First-principles data

Formula & Symmetry & Functional & Remark & Direct optical absorption onset E$_{onset}$ at 1 μm⁻¹ [eV] & Theoretical absorption edge offset above E$_{g}$ [eV] & Direct optical absorption onset E$_{onset}$ at 10 μm⁻¹ [eV] & α$_{dir}$(589 nm) [per μm] & Photovoltaic efficiency limit of a 0.5 μm film from direct optical transitions [%] \\
\hline
LiCe2CuO2Se2 & P-4m2 & r²SCAN shifted to the HSE06 gap & - & 3.19 & 0.20 & 4.40 & 0.00 & 2.3 \\
Na$_{2}$SO$_{3}$ & P$\bar{3}$, #147 & r²SCAN shifted to the HSE06 gap & - & 6.73 & 0.28 & 6.89 & 0.00 & 0.0 \\
BeNa$_{2}$O$_{2}$ & P2$_{1}$/c, #14 & r²SCAN shifted to the HSE06 gap & - & 4.85 & 0.37 & 5.37 & 0.00 & 0.0 \\
MgZrTeO6 & P-31c & r²SCAN shifted to the HSE06 gap & - & 4.85 & 0.10 & 5.32 & 0.00 & 0.0 \\
RaPbZrTiO6 & P4mm & r²SCAN shifted to the HSE06 gap & - & 4.22 & 1.16 & 4.94 & 0.00 & 0.0 \\
CaGa$_{2}$Se$_{4}$O$_{12}$ & P$\bar{1}$, #2 & r²SCAN shifted to the HSE06 gap & - & 5.72 & 0.03 & 5.88 & 0.00 & 0.0 \\
C5H13NO7 & P21 & r²SCAN+rVV10 shifted to the HSE06 gap & - & 6.47 & 0.14 & 7.47 & 0.00 & 0.0 \\
Ho$_{2}$PbS$_{4}$ & Pnma, #62 & r²SCAN shifted to the HSE06 gap & 4f levels left out & 3.47 & 0.34 & 3.77 & 0.00 & 1.3 \\